{"compound": "trigonal Co2Ru3Mo2", "space_group": "P3m1", "method": "HSE12", "electronic density of states near the Fermi level (within about 0.4 eV) [states/eV per atom]": 0.514, "spin polarization near the Fermi level [%]": -1.17, "largest single-site spin moment (m_max) [Bohr magnetons]": 2.369}
{"compound": "rhombohedral HgCd5SSe5", "space_group": "R3", "system": "neutral V(Se) (site 3 of 3), 24-atom supercell, elemental reference states", "method": "SevenNet-0 (machine-learned potential)", "defect formation energy [eV]": 2.12}
{"compound": "NiSeS", "system": "N(S) in a sheet, 12.5% N-doped", "method": "SCAN+rVV10", "electronic density of states near the Fermi level (within about 0.4 eV) [states/eV per atom]": 0.471}
{"compound": "Hf5MnFe4", "space_group": "P4/mmm", "method": "DFT (r2SCAN)", "V/N [Å³/atom]": 15.3}
{"compound": "Cd5Se3Te2", "space_group": "I-4m2", "system": "(100) surface, 4.4 Å film", "method": "hybrid DFT (HSE06)", "specific surface energy [J/m^2]": 0.22}
{"compound": "tetragonal Nb5Ta4(100) surface", "space_group": "I4/mmm", "system": "t_film = 19.7 Å", "method": "r2SCAN+SOC", "vacuum work function [eV]": 3.60}
{"compound": "orthorhombic SnGe2(001) surface", "space_group": "Cmcm", "system": "H-terminated 10.3 Å slab", "method": "DFT (r2SCAN)", "slab thickness between the outermost non-H nuclei [angstrom]": 8.146, "minimum pair distance r_min (H atoms omitted) [angstrom]": 2.456}
{"compound": "Mg2AgInS4", "space_group": "Cm", "method": "DFT (PBEsol)", "GH [GPa]": 15.79, "aggregate Young's modulus Y (VRH) [GPa]": 43.24, "polycrystalline Poisson's ratio ν (Hill average)": 0.369, "speed of sound (longitudinal, polycrystalline) [km/s]": 4.611, "transverse sound velocity vt of the polycrystalline aggregate [km/s]": 2.099}
{"compound": "tetragonal Pd2Ti(001) surface", "space_group": "I4/mmm", "system": "t_film = 8.6 Å", "method": "optB88-vdW", "vacuum work function [eV]": 4.64}
{"compound": "orthorhombic Cs2SeS2", "space_group": "Cmc21", "system": "As(S), 1 in every 12 substituted", "method": "AM05", "remark": "doubtful", "calculated widest band gap in the vicinity of the Fermi level [eV]": 0.545}
{"compound": "orthorhombic BiGa2SbO8", "space_group": "Cmmm", "system": "neutral V(Bi), supercell size: 48 atoms", "method": "DFT (r2SCAN)", "average outward breathing displacement of the defect's nearest neighbours [angstrom]": 0.063, "displacement d_max of the most displaced host atom [angstrom]": 0.091}
{"compound": "tetragonal In5AuSc", "space_group": "P4/mmm", "system": "Hg(In) (11-fold site), 1 in every 20 substituted", "method": "hybrid DFT (HSE06)", "remark": "doubtful", "energy of substitution [eV]": -0.19}
{"compound": "monoclinic Al2Ga3N2P3", "space_group": "Cm", "system": "neutral V(Ga) (site 1 of 3), supercell size: 30 atoms", "method": "HISS", "calculated widest band gap in the vicinity of the Fermi level [eV]": 0.795, "calculated ε(lowest unoccupied) − ε(highest occupied) [eV]": 0.795, "total magnetic moment per cell [Bohr magnetons]": 1, "largest single-site spin moment (m_max) [Bohr magnetons]": 0.435}
{"compound": "MgGeSbAs", "space_group": "I212121", "method": "PET-OMAD-S (machine-learned potential)", "GH [GPa]": 19.01, "aggregate Young's modulus Y (VRH) [GPa]": 50.18, "polycrystalline Poisson's ratio ν (Hill average)": 0.320, "speed of sound (longitudinal, polycrystalline) [km/s]": 4.036, "transverse sound velocity vt of the polycrystalline aggregate [km/s]": 2.078, "θD from the mean sound velocity [K]": 229.0}
{"compound": "tetragonal NiCuTi6", "space_group": "P4/mmm", "method": "DFT (LDA)", "electronic density of states near the Fermi level (within about 0.4 eV) [states/eV per atom]": 1.149}
{"compound": "orthorhombic NiPtFe4(110) surface", "space_group": "Pmmm", "system": "t_film = 4.2 Å", "method": "DFT (LDA)", "remark": "doubtful: it includes the strain energy of another functional's geometry", "specific surface energy [J/m^2]": 2.72}
{"compound": "tetragonal AlGaBa(100) surface", "space_group": "P4/nmm", "system": "t_film = 11.1 Å", "method": "SCAN+rVV10", "remark": "doubtful: it includes the strain energy of another functional's geometry", "specific surface energy [J/m^2]": 0.85}
{"compound": "orthorhombic Zn3Cd2S4Se(100) surface", "space_group": "Imm2", "system": "t_film = 3.9 Å", "method": "HISS", "remark": "doubtful: it includes the strain energy of another functional's geometry", "specific surface energy [J/m^2]": 0.36}
{"compound": "tetragonal ordered In0.5Al0.5Sb", "space_group": "P-4m2", "system": "neutral V(Sb) (next to 4 Al), 32-atom supercell, elemental reference states", "method": "AM05", "remark": "doubtful: it includes the strain energy of another functional's geometry", "defect formation energy [eV]": 3.55}
{"compound": "trigonal ordered Hf0.5Zr1.5C", "space_group": "P-3m1", "method": "revTPSS", "electronic density of states near the Fermi level (within about 0.4 eV) [states/eV per atom]": 0.787}
{"compound": "monoclinic TaLaCa2O6(010) surface", "space_group": "C2/m", "system": "t_film = 5.9 Å", "method": "HISS", "calculated direct band gap [eV]": 4.537}
{"compound": "monoclinic TiLu2MgO6(010) surface", "space_group": "P21/c", "system": "t_film = 11.1 Å", "method": "SOGGA", "calculated direct band gap [eV]": 3.210}
{"compound": "trigonal BiSnAuPd", "space_group": "P3m1", "method": "DFT (PBEsol)", "electronic density of states near the Fermi level (within about 0.2 eV) [states/eV per atom]": 0.416, "average vF [10⁵ m/s]": 9.109}
{"compound": "orthorhombic AuRbCsP", "space_group": "Ama2", "method": "PET-MAD-S 1.6 (machine-learned potential)", "bulk elastic modulus [GPa]": 20}